The initial uptake of tetrakis(ethylmethylamido)hafnium with no inhibitor on bare NiSi(010), in the setting Pnma, whose b is the shortest axis versus amorphous SiO2 with 4.1 OH per nm² (under 10 Pa of precursor) was studied in transition-state theory on rev-vdW-DF2//r2SCAN+rVV10 (no better than guessing on published processes) (remark: this method missed its lab check on sticking probabilities; first steps on ideal surfaces, not a film's selectivity; one patch of a glass that a learned potential made; the slab has a lower form; this approach missed its lab check on selectivity; uptake on NiSi(010) may be too high; uptake on SiO2 may be too high), where its log10 of the uptake rate ratio, NiSi(010) versus SiO2, 150 °C equals 0.0, its log10 of the uptake rate ratio, NiSi(010) versus SiO2, 250 °C equals 0.0 and its log10 of the uptake rate ratio, NiSi(010) versus SiO2, 350 °C equals -0.7.